Simulation summary

crystal, system, method, remark, 70 eV total electron ionisation (EI) cross-section [Å²], 100 eV total electron ionisation (EI) cross-section [Å²], 200 eV total electron ionisation (EI) cross-section [Å²], 500 eV total electron ionisation (EI) cross-section [Å²], 1000 eV total electron ionisation (EI) cross-section [Å²]
gaseous SeH(NEt2), name: (diethylamido)hydridoselenium, binary-encounter-Bethe (BEB) theory on Hartree-Fock orbitals with an ωB97M-V threshold, not checked against measurements, 17.4, 16.8, 13.1, 7.60, 4.58